DFT results

Ba3(PSe4)(PO4) (space group P-1) by DFT-r2SCAN -> electron mass (at 12° from the normal to the ac plane) 0.40 m_e, electron mass (at 11° from c) 0.79 m_e, electron mass (at 10° from the normal to the bc plane) 2.5 m_e
Li5TcO6 (space group C2/m) by DFT-r2SCAN -> electron mass (along b) 1.5 m_e, electron mass (at 2° from a) 1.7 m_e, electron mass (at 2° from the normal to the ab plane) 2.7 m_e
RbAgPtCl6 (space group P312) by r2SCAN+rVV10 -> electron mass (in the ab plane) 7.0 m_e, electron mass (along c) 4.7 m_e
TlInThCl6 (space group P-31c) by r2SCAN+rVV10 -> electron mass (in the ab plane) 23 m_e, electron mass (along c) 9.1 m_e
UO(AsO4) (space group C2/c) by r2SCAN+U -> electron mass (at 15° from a) 2.4 m_e, electron mass (along b) 3.0 m_e, electron mass (at 15° from the normal to the ab plane) 6.3 m_e
Na3CeEr2S6 (space group C2/m) by DFT-r2SCAN -> electron mass (along b) 0.81 m_e, electron mass (normal to the bc plane) 0.82 m_e, electron mass (along c) 0.85 m_e
ZnS (space group P3m1) by DFT-r2SCAN -> electron mass (in the ab plane) 0.21 m_e, electron mass (along c) 0.24 m_e; vs lab value: ZnS (wurtzite, P63mc): electron mass = 0.28 m_e (in the basal plane), electron mass = 0.28 m_e (along c)
La3AgSnSe7 (space group P63) by r2SCAN+rVV10 -> electron mass (in the ab plane) 1.3 m_e, electron mass (along c) 0.55 m_e
PrPmO2S (space group P3m1) by DFT-r2SCAN -> electron mass (in the ab plane) 0.61 m_e, electron mass (along c) 0.84 m_e
K3Si(NO3)F6 (space group P63/mmc) by DFT-r2SCAN -> electron mass (in the ab plane) 6.6 m_e, electron mass (along c) 13 m_e
thortveitite-type Mn2V2O7 by r2SCAN+U -> electron mass (at 27° from a) 1.3 m_e, electron mass (at 27° from the normal to the ab plane) 4.1 m_e, electron mass (along b) 4.3 m_e
SrSe2F10 (space group C2/c) by r2SCAN+rVV10 -> electron mass (at 11° from the normal to the bc plane) 1.8 m_e, electron mass (along b) 3.2 m_e, electron mass (at 11° from c) 3.7 m_e
TlSnVBr6 (space group P312) by r2SCAN+U+rVV10 -> electron mass (in the ab plane) 5.1 m_e, electron mass (along c) 38 m_e
C16H12N4O4Zn (space group C2/c) by r2SCAN+rVV10 -> electron mass (at 13° from a) 6.9 m_e, electron mass (at 13° from the normal to the ab plane) 22 m_e, electron mass (along b) 24 m_e
C11H17Cl3O4 (space group P21) by r2SCAN+rVV10 -> electron mass (along b) 2.2 m_e
Ba3Ce2O6 (space group C2/m) by r2SCAN+U -> electron mass (at 3° from c) 1.5 m_e, electron mass (along b) 1.5 m_e, electron mass (at 3° from the normal to the bc plane) 7.5 m_e
CsRbAsP2 (space group Fmmm) by r2SCAN+rVV10 -> electron mass (along c) 0.33 m_e, electron mass (along a) 0.73 m_e, electron mass (along b) 1.0 m_e
NaGaSi3O8 (space group P-1) by DFT-r2SCAN -> electron mass (at 3° from c) 0.48 m_e, electron mass (at 4° from the normal to the bc plane) 0.51 m_e, electron mass (at 25° from the normal to the ac plane) 0.53 m_e
HfOS (space group P4/nmm) by DFT-r2SCAN -> electron mass (in the ab plane) 0.32 m_e, electron mass (along c) 0.73 m_e
C7H10N2O2 (space group P-1) by r2SCAN+rVV10 -> electron mass (at 18° from the normal to the ab plane) 3.4 m_e, electron mass (at 21° from [1−10]) 8.4 m_e, electron mass (at 19° from [01−1]) 11 m_e
Li2RuO3 (space group C2/c) by DFT-r2SCAN -> electron mass (along b) 0.74 m_e, electron mass (along a) 4.1 m_e
CoPa2S6 (space group P21/c) by DFT-r2SCAN -> electron mass (at 14° from c) 1.7 m_e, electron mass (at 14° from the normal to the bc plane) 2.9 m_e, electron mass (along b) 9.4 m_e
C11H11Br2NO5 (space group P-1) by r2SCAN+rVV10 -> electron mass (along a) 3.4 m_e
CsBe2SbBr8 (space group R-3) by r2SCAN+rVV10 -> electron mass (in the ab plane) 2.7 m_e, electron mass (along c) 5.9 m_e